First-principles data

Calculations on monoclinic intermetallic Rh7Ir3 (space group C2/m, #12) with DFT-r2SCAN yield a total magnetic moment per atom of 0.0 μB/atom.